Relaxed structures from a DFT study of Si substituting for Ti at the Σ5 (310)[001] symmetric tilt grain boundary in rock-salt TiN

They can include metastable forms and reference structures, such as a clean host or a free molecule. Learned potentials proposed many of the starting structures, and made any amorphous part.

A slab (76 N, 1 Si and 75 Ti atoms), relaxed in r2SCAN with the first 16 atoms held:
152
Lattice="4.2322 6.6917 0 -4.2322 6.6917 0 0 0 38.44" pbc="T T F"
N 0.003 0.915 18.042
N 0.003 7.607 18.042
Ti -2.112 7.458 18.194
Ti 2.12 7.458 18.194
Ti 0.003 2.938 18.519
Ti 0.003 9.629 18.519
N -2.112 9.674 18.563
N 2.12 9.674 18.563
Ti 0.003 6.246 19.917
N -2.112 6.303 19.872
N 2.12 6.303 19.872
Ti 0.003 12.938 19.917
Ti -2.112 4.098 20.27
Ti 2.12 4.098 20.27
N 0.003 4.231 20.405
N 0.003 10.923 20.405
N -2.113 7.2 6.503
N 2.12 7.2 6.503
Ti 0.004 0.57 6.669
Ti 0.004 7.262 6.669
N 0.004 2.412 7.16
N 0.004 9.104 7.16
Ti -2.113 9.062 7.354
Ti 2.12 9.062 7.354
N -2.113 4.345 7.852
N 2.12 4.345 7.852
Ti 0.003 4.263 7.984
Ti 0.004 10.955 7.984
Ti -2.113 6.263 8.376
Ti 2.12 6.263 8.376
N 0.004 6.373 8.446
N 0.004 13.065 8.446
Ti 0.003 1.683 9.227
N -2.113 8.384 9.197
Ti 0.003 8.375 9.227
N 2.12 8.384 9.197
N 0.004 3.707 9.877
N 0.004 10.398 9.877
Ti -2.113 3.731 9.96
Ti 2.12 3.731 9.96
N -2.113 5.726 10.499
N 2.12 5.726 10.499
Ti 0.003 5.754 10.461
Ti 0.004 12.446 10.461
N 0.003 1.024 11.226
Ti -2.113 7.7 11.182
N 0.004 7.716 11.226
Ti 2.12 7.7 11.182
Ti 0.004 3.046 11.861
N -2.113 9.719 11.891
Ti 0.004 9.738 11.861
N 2.12 9.719 11.891
Ti -2.113 5.041 12.546
N 0.004 5.045 12.533
Ti 2.12 5.041 12.545
N 0.004 11.737 12.533
Ti 0.004 0.348 13.23
Ti 0.004 7.039 13.23
N -2.113 7.064 13.181
N 2.12 7.064 13.181
N 0.004 2.36 13.887
Ti -2.113 9.078 13.857
N 0.004 9.052 13.887
Ti 2.12 9.078 13.857
Ti 0.003 4.335 14.578
N -2.113 4.368 14.557
N 2.12 4.368 14.557
Ti 0.004 11.027 14.578
Ti -2.113 6.409 15.17
N 0.003 6.386 15.193
Ti 2.12 6.409 15.17
N 0.004 13.077 15.193
Ti 0.004 1.701 15.905
N -2.113 8.387 15.917
Ti 0.003 8.393 15.905
N 2.12 8.386 15.917
Ti -2.113 3.708 16.631
N 0.004 3.7 16.632
Ti 2.12 3.708 16.632
N 0.003 10.391 16.632
N -2.113 5.725 17.109
N 2.12 5.725 17.109
Ti 0.004 5.761 17.063
Ti 0.004 12.453 17.063
N -2.113 9.037 21.33
N 2.119 9.033 21.324
Ti 0.003 2.381 21.374
Ti 0.004 9.073 21.374
N 0.004 0.32 21.802
Ti -2.114 7.026 21.804
N 0.003 7.011 21.802
Ti 2.12 7.024 21.806
N -2.113 5.005 22.518
Ti 0.002 5.008 22.528
N 2.119 5.006 22.518
Ti 0.004 11.701 22.528
N 0.002 3.004 23.245
N 0.004 9.696 23.246
Ti -2.112 9.716 23.275
Ti 2.118 9.714 23.264
Ti 0.004 0.953 23.851
Ti 0.002 7.644 23.851
N -2.113 7.68 23.885
N 2.119 7.678 23.879
N 0.003 5.67 24.548
N 0.003 12.361 24.55
Ti -2.113 5.701 24.566
Ti 2.119 5.698 24.581
N -2.113 3.679 25.248
Ti 0 3.658 25.215
Ti 0.005 10.35 25.214
N 2.118 3.682 25.253
N 0.003 1.663 25.905
Ti 2.119 8.335 25.894
Ti -2.113 8.353 25.903
N 0.003 8.358 25.905
N -2.114 6.332 26.541
N 2.119 6.331 26.551
Ti 0.005 6.364 26.57
Ti 0.001 13.05 26.574
N 0.007 4.327 27.197
Ti 2.109 4.314 27.217
N -0.004 11.027 27.212
Ti -2.106 4.308 27.252
N 2.119 9.03 27.94
N -2.113 9.052 27.943
Ti -0.01 2.368 27.992
Ti 0.016 9.072 27.986
Ti 2.128 7.036 28.472
Ti -2.114 7.057 28.477
N 0.008 0.316 28.562
N 0 7.014 28.55
N -2.111 4.983 29.225
Ti -0.054 4.957 29.168
Ti 0.051 11.662 29.198
N 2.107 5.046 29.312
N -0.001 2.973 30
Ti -2.099 9.599 30.018
N 0.006 9.691 30.009
Ti 2.113 9.558 30.063
Ti -0.036 7.617 30.425
Ti 0.063 0.872 30.457
N -2.096 7.68 30.629
N 2.127 7.425 30.665
Si 1.922 5.656 30.993
Ti -2.069 5.695 31.053
N 0.084 5.719 31.207
N 0.096 12.415 31.2
Ti -0.057 3.864 31.757
Ti 0.045 10.64 31.763
N -2.089 3.834 31.949
N 2.141 4.127 31.874

A slab (76 N, 1 Si and 75 Ti atoms), relaxed in r2SCAN with the first 16 atoms held:
152
Lattice="4.2322 6.6917 0 -4.2322 6.6917 0 0 0 38.44" pbc="T T F"
N 0.003 0.915 18.042
N 0.003 7.607 18.042
Ti -2.112 7.458 18.194
Ti 2.12 7.458 18.194
Ti 0.003 2.938 18.519
Ti 0.003 9.629 18.519
N -2.112 9.674 18.563
N 2.12 9.674 18.563
Ti 0.003 6.246 19.917
N -2.112 6.303 19.872
N 2.12 6.303 19.872
Ti 0.003 12.938 19.917
Ti -2.112 4.098 20.27
Ti 2.12 4.098 20.27
N 0.003 4.231 20.405
N 0.003 10.923 20.405
N -2.113 7.203 6.503
N 2.12 7.203 6.503
Ti 0.004 0.573 6.669
Ti 0.004 7.264 6.669
N 0.003 2.415 7.16
N 0.004 9.106 7.16
Ti -2.113 9.065 7.354
Ti 2.12 9.065 7.354
N -2.113 4.347 7.852
N 2.12 4.347 7.852
Ti 0.004 4.266 7.984
Ti 0.003 10.958 7.984
Ti -2.113 6.266 8.376
Ti 2.12 6.266 8.376
N 0.003 6.376 8.446
N 0.003 13.067 8.446
Ti 0.004 1.686 9.226
N -2.113 8.386 9.197
Ti 0.003 8.377 9.226
N 2.12 8.386 9.197
N 0.004 3.709 9.877
N 0.004 10.401 9.877
Ti -2.113 3.733 9.96
Ti 2.12 3.733 9.96
N -2.113 5.729 10.499
N 2.12 5.729 10.499
Ti 0.003 5.757 10.461
Ti 0.004 12.448 10.461
N 0.004 1.026 11.226
Ti -2.113 7.702 11.181
N 0.004 7.718 11.226
Ti 2.12 7.702 11.181
Ti 0.003 3.048 11.861
N -2.113 9.721 11.891
Ti 0.004 9.74 11.861
N 2.12 9.721 11.891
Ti -2.113 5.043 12.545
N 0.003 5.047 12.533
Ti 2.12 5.043 12.545
N 0.003 11.739 12.533
Ti 0.004 0.349 13.23
Ti 0.003 7.041 13.23
N -2.113 7.066 13.181
N 2.12 7.066 13.181
N 0.004 2.362 13.887
Ti -2.113 9.08 13.856
N 0.004 9.054 13.887
Ti 2.12 9.08 13.857
Ti 0.003 4.337 14.578
N -2.113 4.369 14.557
N 2.12 4.37 14.557
Ti 0.004 11.028 14.578
Ti -2.113 6.41 15.169
N 0.003 6.387 15.192
Ti 2.119 6.41 15.169
N 0.003 13.078 15.192
Ti 0.004 1.702 15.905
N -2.113 8.388 15.917
Ti 0.003 8.394 15.905
N 2.12 8.388 15.917
Ti -2.113 3.709 16.631
N 0.004 3.7 16.632
Ti 2.12 3.708 16.632
N 0.003 10.392 16.632
N -2.113 5.726 17.108
N 2.12 5.726 17.108
Ti 0.003 5.762 17.063
Ti 0.003 12.454 17.063
N -2.113 9.036 21.329
N 2.12 9.033 21.324
Ti 0.003 2.38 21.374
Ti 0.004 9.072 21.373
N 0.004 0.319 21.802
Ti -2.112 7.026 21.804
N 0.003 7.011 21.802
Ti 2.119 7.024 21.806
N -2.113 5.004 22.517
Ti 0.002 5.008 22.528
N 2.119 5.005 22.517
Ti 0.004 11.699 22.527
N 0.002 3.003 23.246
N 0.005 9.694 23.245
Ti -2.114 9.715 23.274
Ti 2.121 9.712 23.264
Ti 0.004 0.951 23.85
Ti 0.002 7.643 23.851
N -2.113 7.679 23.885
N 2.119 7.676 23.879
N 0.003 5.668 24.549
N 0.003 12.36 24.548
Ti -2.113 5.7 24.565
Ti 2.119 5.697 24.58
N -2.113 3.678 25.247
Ti 0.001 3.656 25.214
Ti 0.006 10.348 25.215
N 2.12 3.681 25.252
N 0.003 1.665 25.904
Ti 2.119 8.334 25.894
Ti -2.113 8.351 25.903
N 0.003 8.352 25.905
N -2.113 6.33 26.541
N 2.119 6.329 26.551
Ti 0.005 6.356 26.573
Ti 0.001 13.054 26.569
N 0.01 4.333 27.211
Ti 2.128 4.312 27.216
N -0.002 11.017 27.196
Ti -2.121 4.307 27.251
N -2.114 9.05 27.942
N 2.119 9.028 27.939
Ti -0.011 2.379 27.985
Ti 0.015 9.057 27.991
N 0.005 0.32 28.549
Ti 2.11 7.034 28.472
Ti -2.112 7.055 28.477
N -0.003 7.006 28.561
N -2.116 4.981 29.224
Ti -0.046 4.969 29.197
Ti 0.059 11.647 29.167
N 2.131 5.044 29.312
N -0.001 2.998 30.008
Ti -2.128 9.597 30.017
N 0.006 9.662 29.999
Ti 2.124 9.556 30.062
Ti 0.041 0.923 30.424
Ti -0.058 7.562 30.456
N -2.131 7.678 30.628
N 2.111 7.423 30.664
Si 2.316 5.654 30.992
Ti -2.159 5.693 31.052
N -0.091 5.721 31.199
N -0.079 12.409 31.206
Ti -0.039 3.947 31.763
Ti 0.062 10.553 31.755
N -2.138 3.833 31.948
N 2.096 4.125 31.873

A slab (76 N, 1 Si and 75 Ti atoms), relaxed in r2SCAN with the first 16 atoms held:
152
Lattice="4.2322 6.6917 0 -4.2322 6.6917 0 0 0 38.44" pbc="T T F"
N 0.003 0.915 18.042
N 0.003 7.607 18.042
Ti -2.112 7.458 18.194
Ti 2.12 7.458 18.194
Ti 0.003 2.938 18.519
Ti 0.003 9.629 18.519
N -2.112 9.674 18.563
N 2.12 9.674 18.563
Ti 0.003 6.246 19.917
N -2.112 6.303 19.872
N 2.12 6.303 19.872
Ti 0.003 12.938 19.917
Ti -2.112 4.098 20.27
Ti 2.12 4.098 20.27
N 0.003 4.231 20.405
N 0.003 10.923 20.405
N -2.113 7.2 6.503
N 2.12 7.2 6.503
Ti 0.003 0.569 6.669
Ti 0.004 7.261 6.669
N 0.003 2.411 7.16
N 0.003 9.103 7.159
Ti -2.113 9.062 7.353
Ti 2.119 9.062 7.353
N -2.113 4.344 7.851
N 2.119 4.344 7.851
Ti 0.004 4.263 7.983
Ti 0.003 10.954 7.983
Ti -2.113 6.263 8.376
Ti 2.12 6.263 8.376
N 0.004 6.373 8.446
N 0.003 13.064 8.446
Ti 0.004 1.683 9.226
N -2.113 8.383 9.197
Ti 0.003 8.374 9.226
N 2.119 8.383 9.197
N 0.003 3.706 9.876
N 0.003 10.398 9.876
Ti -2.113 3.73 9.96
Ti 2.12 3.73 9.96
N -2.113 5.726 10.499
N 2.119 5.726 10.499
Ti 0.003 5.754 10.461
Ti 0.003 12.445 10.461
N 0.003 1.023 11.226
Ti -2.113 7.7 11.181
N 0.004 7.715 11.226
Ti 2.119 7.7 11.182
Ti 0.003 3.046 11.861
N -2.113 9.718 11.891
Ti 0.003 9.737 11.861
N 2.12 9.719 11.891
Ti -2.113 5.041 12.544
N 0.003 5.045 12.532
Ti 2.119 5.041 12.544
N 0.003 11.736 12.532
Ti 0.003 0.347 13.23
Ti 0.004 7.039 13.23
N -2.113 7.064 13.181
N 2.12 7.064 13.181
N 0.004 2.36 13.886
Ti -2.113 9.078 13.857
N 0.003 9.052 13.886
Ti 2.12 9.078 13.857
Ti 0.004 4.335 14.578
N -2.113 4.368 14.557
N 2.12 4.368 14.557
Ti 0.003 11.027 14.578
Ti -2.112 6.408 15.169
N 0.004 6.385 15.193
Ti 2.119 6.408 15.169
N 0.004 13.077 15.193
Ti 0.003 1.701 15.904
N -2.113 8.386 15.917
Ti 0.003 8.393 15.904
N 2.12 8.386 15.917
Ti -2.113 3.707 16.632
N 0.003 3.699 16.632
Ti 2.119 3.707 16.633
N 0.004 10.391 16.631
N -2.113 5.725 17.108
N 2.12 5.725 17.108
Ti 0.004 5.761 17.063
Ti 0.003 12.453 17.062
N -2.112 9.032 21.322
N 2.119 9.033 21.322
Ti 0.003 2.381 21.377
Ti 0.004 9.072 21.376
N 0.003 0.321 21.806
Ti -2.112 7.023 21.803
N 0.003 7.011 21.804
Ti 2.119 7.023 21.804
N -2.113 5.005 22.517
Ti 0.004 5.012 22.528
N 2.12 5.005 22.517
Ti 0.003 11.7 22.526
N 0.003 3.007 23.242
N 0.003 9.698 23.246
Ti -2.114 9.714 23.266
Ti 2.121 9.713 23.267
Ti 0.004 7.647 23.85
Ti 0.003 0.957 23.862
N -2.114 7.68 23.881
N 2.12 7.68 23.882
N 0.003 5.671 24.546
N 0.003 12.364 24.549
Ti -2.12 5.704 24.585
Ti 2.127 5.706 24.585
Ti 0.002 3.651 25.201
Ti 0.005 10.351 25.214
N -2.111 3.683 25.253
N 2.118 3.686 25.25
N 0.003 1.655 25.905
Ti 2.114 8.349 25.899
Ti -2.107 8.351 25.899
N 0.004 8.352 25.897
N -2.116 6.34 26.549
N 2.123 6.344 26.555
Ti -0.001 6.352 26.575
Ti 0.008 13.037 26.566
N 0.004 4.34 27.192
Ti 2.105 4.331 27.243
N 0.004 11.033 27.203
Ti -2.098 4.326 27.25
N -2.116 9.032 27.915
N 2.118 9.027 27.928
Ti -0.001 2.392 27.971
Ti 0.003 9.073 27.96
Ti -2.154 7.035 28.479
N -0.008 7.028 28.549
Ti 2.154 7.03 28.504
N 0.006 0.392 28.789
N -2.108 4.997 29.223
Ti 0.003 5.018 29.193
N 2.117 5.005 29.227
Ti 0.003 11.672 29.2
N 0.009 3.004 29.902
Ti 2.06 9.533 30.021
Ti -2.055 9.625 29.972
N 0.004 9.654 29.996
Ti -0.027 7.544 30.448
N 2.07 7.624 30.528
N -2.184 7.63 30.55
Si 0.182 0.811 30.669
Ti -2.014 5.611 31.078
Ti 2.018 5.667 31.078
N 0.024 12.464 31.217
N 0.001 5.69 31.302
Ti 0.015 3.728 31.682
Ti -0.009 10.594 31.739
N -2.133 3.773 31.879
N 2.161 3.795 31.885

A slab (76 N, 1 Si and 75 Ti atoms), relaxed in r2SCAN with the first 16 atoms held:
152
Lattice="4.2322 6.6917 0 -4.2322 6.6917 0 0 0 38.44" pbc="T T F"
N 0.003 0.915 18.042
N 0.003 7.607 18.042
Ti -2.112 7.458 18.194
Ti 2.12 7.458 18.194
Ti 0.003 2.938 18.519
Ti 0.003 9.629 18.519
N -2.112 9.674 18.563
N 2.12 9.674 18.563
Ti 0.003 6.246 19.917
N -2.112 6.303 19.872
N 2.12 6.303 19.872
Ti 0.003 12.938 19.917
Ti -2.112 4.098 20.27
Ti 2.12 4.098 20.27
N 0.003 4.231 20.405
N 0.003 10.923 20.405
Si 2.12 7.623 4.929
N -2.112 7.229 6.511
Ti 0.07 0.608 6.569
N 2.12 6.987 6.557
Ti -0.063 7.299 6.569
N 0.024 2.417 7.185
N -0.016 9.108 7.185
Ti 2.12 9.109 7.26
Ti -2.112 9.089 7.37
N -2.112 4.349 7.845
N 2.12 4.357 7.878
Ti 0.016 4.274 7.984
Ti -0.009 10.966 7.984
Ti -2.112 6.258 8.402
N 0 6.378 8.422
Ti 2.12 6.354 8.353
N 0.007 13.069 8.422
Ti -0.012 1.668 9.224
N -2.112 8.388 9.2
Ti 0.019 8.359 9.224
N 2.12 8.382 9.166
Ti -2.112 3.708 9.936
N 0.004 3.703 9.868
N 0.003 10.395 9.868
Ti 2.12 3.75 9.962
N -2.112 5.721 10.485
Ti -0.02 5.745 10.496
N 2.12 5.722 10.518
Ti 0.027 12.437 10.497
N 0.005 1.022 11.224
Ti -2.112 7.698 11.183
N 0.002 7.713 11.224
Ti 2.12 7.681 11.179
Ti 0.011 3.04 11.849
Ti -0.003 9.732 11.849
N -2.112 9.716 11.891
N 2.12 9.716 11.881
Ti -2.112 5.042 12.531
N 0.004 5.038 12.538
N 0.003 11.729 12.538
Ti 2.12 5.034 12.556
Ti -0.004 0.351 13.223
Ti 0.011 7.042 13.223
N -2.113 7.06 13.181
N 2.12 7.061 13.182
N 0.003 2.358 13.885
N 0.005 9.05 13.885
Ti -2.113 9.071 13.861
Ti 2.12 9.072 13.858
Ti -0.001 4.331 14.573
N -2.112 4.364 14.555
N 2.12 4.361 14.565
Ti 0.008 11.023 14.572
Ti -2.112 6.405 15.171
N 0.003 6.383 15.191
Ti 2.119 6.4 15.168
N 0.004 13.075 15.191
Ti 0.002 1.697 15.913
N -2.113 8.381 15.921
Ti 0.005 8.389 15.913
N 2.12 8.382 15.92
Ti -2.113 3.705 16.634
N 0.003 3.698 16.627
Ti 2.12 3.705 16.63
N 0.004 10.389 16.626
N -2.113 5.723 17.11
N 2.12 5.725 17.11
Ti 0.004 5.759 17.066
Ti 0.003 12.45 17.065
N -2.112 9.035 21.326
N 2.119 9.035 21.325
Ti 0.003 2.383 21.378
Ti 0.004 9.075 21.378
N 0.003 0.322 21.804
Ti -2.11 7.026 21.796
N 0.003 7.013 21.807
Ti 2.117 7.026 21.796
N -2.111 5.007 22.515
Ti 0.004 5.015 22.542
N 2.118 5.007 22.515
Ti 0.003 11.707 22.54
N 0.003 9.702 23.25
N 0.003 3.014 23.25
Ti -2.117 9.713 23.269
Ti 2.123 9.713 23.269
Ti 0.003 0.969 23.852
N -2.113 7.685 23.887
Ti 0.003 7.654 23.854
N 2.12 7.684 23.886
N 0.003 12.358 24.519
Ti -2.117 5.704 24.579
N 0.003 5.678 24.553
Ti 2.123 5.704 24.579
Ti 0.003 3.664 25.22
Ti 0.003 10.344 25.223
N -2.112 3.687 25.26
N 2.119 3.687 25.26
N 0.003 1.672 25.896
Ti -2.112 8.356 25.917
N 0.003 8.362 25.904
Ti 2.119 8.356 25.917
Ti 0.003 13.035 26.498
N -2.113 6.355 26.557
Ti 0.003 6.371 26.569
N 2.119 6.355 26.557
N 0.003 4.333 27.216
N 0.003 11.03 27.219
Ti -2.101 4.36 27.266
Ti 2.108 4.36 27.266
Ti 0.003 2.356 28.038
N -2.116 9.052 27.955
Ti 0.003 9.059 27.985
N 2.123 9.052 27.955
N 0.003 0.325 28.483
Ti -2.219 7.048 28.511
N 0.003 7.042 28.542
Ti 2.226 7.048 28.511
N -2.117 5.037 29.236
N 2.123 5.037 29.236
Ti 0.003 5.059 29.191
Ti 0.003 11.78 29.191
N 0.003 3.075 29.965
N 0.003 9.695 29.991
Ti -2.122 9.495 30.073
Ti 2.128 9.495 30.073
N -2.037 7.649 30.544
Ti 0.003 7.551 30.452
N 2.044 7.649 30.544
Ti -2.139 5.698 31.063
Ti 2.145 5.698 31.063
N 0.003 12.282 31.221
N 0.003 5.729 31.264
Ti 0.003 3.873 31.718
Ti 0.003 10.524 31.772
N -2.11 3.807 31.9
N 2.116 3.807 31.9

A slab (76 N and 76 Ti atoms), relaxed in r2SCAN with the first 16 atoms held:
152
Lattice="4.2322 6.6917 0 -4.2322 6.6917 0 0 0 38.44" pbc="T T F"
N 0.003 0.915 18.042
N 0.003 7.607 18.042
Ti -2.112 7.458 18.194
Ti 2.12 7.458 18.194
Ti 0.003 2.938 18.519
Ti 0.003 9.629 18.519
N -2.112 9.674 18.563
N 2.12 9.674 18.563
Ti 0.003 6.246 19.917
N -2.112 6.303 19.872
N 2.12 6.303 19.872
Ti 0.003 12.938 19.917
Ti -2.112 4.098 20.27
Ti 2.12 4.098 20.27
N 0.003 4.231 20.405
N 0.003 10.923 20.405
Ti 2.12 7.667 4.805
N 2.119 7.06 6.485
N -2.113 7.22 6.509
Ti 0.126 0.581 6.622
Ti -0.119 7.273 6.622
N 0.027 2.418 7.178
N -0.02 9.11 7.178
Ti 2.119 9.122 7.261
Ti -2.113 9.106 7.38
N -2.113 4.354 7.843
N 2.119 4.364 7.87
Ti 0.017 4.277 7.979
Ti -0.01 10.969 7.979
Ti -2.113 6.269 8.416
Ti 2.119 6.314 8.397
N 0 6.376 8.446
N 0.006 13.068 8.446
Ti -0.019 1.678 9.227
N -2.113 8.393 9.207
Ti 0.025 8.369 9.227
N 2.119 8.376 9.167
Ti -2.113 3.71 9.934
N 0.004 3.708 9.871
N 0.003 10.4 9.871
Ti 2.119 3.739 9.963
N -2.113 5.721 10.503
N 2.119 5.722 10.515
Ti -0.011 5.753 10.469
Ti 0.017 12.444 10.469
N 0.004 1.025 11.223
Ti -2.113 7.705 11.189
N 0.003 7.717 11.223
Ti 2.119 7.695 11.179
Ti 0.006 3.045 11.856
N -2.113 9.719 11.894
Ti 0 9.737 11.856
N 2.119 9.719 11.886
Ti -2.113 5.039 12.545
N 0.003 5.043 12.533
N 0.004 11.734 12.533
Ti 2.119 5.035 12.554
Ti -0.002 0.349 13.222
Ti 0.009 7.041 13.222
N -2.113 7.062 13.182
N 2.119 7.065 13.182
N 0.003 2.36 13.886
Ti -2.113 9.074 13.861
N 0.004 9.052 13.886
Ti 2.12 9.076 13.859
Ti 0.001 4.335 14.576
N -2.113 4.367 14.556
N 2.119 4.367 14.561
Ti 0.006 11.027 14.576
Ti -2.112 6.408 15.169
N 0.004 6.385 15.192
Ti 2.119 6.407 15.169
N 0.003 13.077 15.192
Ti 0.003 1.7 15.907
N -2.113 8.386 15.919
Ti 0.004 8.392 15.906
N 2.119 8.386 15.917
Ti -2.113 3.708 16.631
N 0.003 3.699 16.631
Ti 2.12 3.708 16.63
N 0.004 10.391 16.631
N -2.113 5.725 17.109
N 2.12 5.726 17.109
Ti 0.004 5.761 17.065
Ti 0.003 12.453 17.064
N -2.112 9.035 21.326
N 2.119 9.035 21.326
Ti 0.003 2.383 21.378
Ti 0.004 9.075 21.378
N 0.003 0.323 21.805
Ti -2.11 7.026 21.796
N 0.003 7.014 21.808
Ti 2.117 7.026 21.796
N -2.111 5.007 22.515
Ti 0.004 5.016 22.542
N 2.118 5.007 22.515
Ti 0.004 11.708 22.54
N 0.004 3.014 23.251
Ti -2.117 9.713 23.269
N 0.004 9.702 23.25
Ti 2.124 9.713 23.269
Ti 0.004 0.969 23.853
N -2.113 7.685 23.887
Ti 0.004 7.654 23.855
N 2.12 7.685 23.887
N 0.004 12.358 24.519
Ti -2.116 5.704 24.579
N 0.003 5.678 24.553
Ti 2.123 5.704 24.579
Ti 0.004 3.664 25.221
Ti 0.004 10.344 25.224
N -2.112 3.687 25.26
N 2.119 3.687 25.26
N 0.004 1.672 25.896
Ti -2.112 8.356 25.918
N 0.004 8.363 25.904
Ti 2.119 8.356 25.918
Ti 0.004 13.035 26.499
N -2.112 6.355 26.558
Ti 0.004 6.371 26.57
N 2.119 6.355 26.558
N 0.004 4.333 27.216
N 0.004 11.03 27.22
Ti -2.101 4.36 27.266
Ti 2.108 4.36 27.267
Ti 0.004 2.356 28.038
N -2.116 9.052 27.956
Ti 0.003 9.059 27.985
N 2.123 9.052 27.955
N 0.004 0.325 28.483
Ti -2.219 7.049 28.512
N 0.004 7.043 28.543
Ti 2.226 7.049 28.512
N -2.117 5.037 29.237
N 2.124 5.037 29.237
Ti 0.004 5.059 29.192
Ti 0.004 11.78 29.192
N 0.004 3.075 29.966
N 0.004 9.695 29.991
Ti -2.122 9.496 30.074
Ti 2.129 9.496 30.074
N -2.037 7.649 30.545
Ti 0.004 7.551 30.452
N 2.044 7.649 30.545
Ti -2.139 5.699 31.063
Ti 2.146 5.699 31.063
N 0.004 12.282 31.221
N 0.004 5.729 31.264
Ti 0.004 3.873 31.719
Ti 0.004 10.524 31.772
N -2.109 3.807 31.901
N 2.117 3.807 31.901
